crystal  symmetry  method  remark  result
ScAsTe  Pnma  r2SCAN  -  crystal density 5.58 g cm⁻³; E_compound − E_competing phases 71 meV/atom; E_coh per atom 4.13 eV per atom; Fermi-level density of states 0.09 per eV per atom
CdZn2O3  Cc  r2SCAN  no self-trapped carrier was found  energy gain upon hole self-trapping 0.00 eV